DFT results

When gaseous Mo(CO)2⁺ (sextet, cation of: dicarbonylmolybdenum) is calculated with r²SCAN-D4//ωB97X-D3(BJ) (remark: the doublet is spin-contaminated, so the true gap may differ much), the electronic energy of the doublet relative to the sextet is 0.35 eV.
We ran ωB97M-V//ωB97X-D3(BJ) on gaseous OsI2⁺ (sextet, cation of: osmium diiodide) (remark: the doublet is spin-contaminated, so the true gap may differ much) and found that its electronic energy of the doublet relative to the sextet is 0.63 eV.
We ran r²SCAN-D4//ωB97X-D3(BJ) on gaseous FeF2(CO)4⁺ (sextet, cation of: tetracarbonyldifluoroiron) (remark: a ground state's spin is unsure) and found that its electronic energy of the doublet relative to the sextet is -0.43 eV.
When gaseous Mo(OAc)2⁻ (sextet, anion of: bis(acetato)molybdenum) is calculated with PBE0-D3(BJ)//ωB97X-D3(BJ) (remark: the doublet is spin-contaminated, so the true gap may differ much; a ground state's spin is unsure), the electronic energy of the doublet relative to the sextet is 0.72 eV.
When gaseous OsS⁺ (sextet, cation of: osmium monosulfide) is calculated with ωB97M-V//ωB97X-D3(BJ) (remark: the doublet is spin-contaminated, so the true gap may differ much; a ground state's spin is unsure), the electronic energy of the doublet relative to the sextet is 0.35 eV.
When gaseous ReMe⁺ (sextet, cation of: methylrhenium) is calculated with r²SCAN-D4//ωB97X-D3(BJ), the electronic energy of the doublet relative to the sextet is 0.37 eV.
When gaseous Mo(CO)(PMe3)⁺ (sextet, cation of: carbonyl(trimethylphosphine)molybdenum) is calculated with PBE0-D3(BJ)//ωB97X-D3(BJ) (remark: the doublet is spin-contaminated, so the true gap may differ much), the electronic energy of the doublet relative to the sextet is 0.64 eV.